First-principles data

compound	space group	case	method	energy of formation [eV per atom]
BeIr2Se4	Fd-3m	-	r2SCAN	-0.44
SnRh	P6/mmm	-	r2SCAN	-0.47
BiGeO4	P2/c	-	r²SCAN+rVV10	-1.43
SmBi9	P2/m	no spin	r²SCAN+rVV10	-0.20
Y6Zr3W3N16	Pm	-	r2SCAN	-1.54
HfCuCsSe3	Cmcm	-	HSEsol	-1.32
InZn2Hf	P4/mmm	-	r2SCAN	-0.25
Rh2TeO6	P42/mnm	-	r2SCAN	-0.99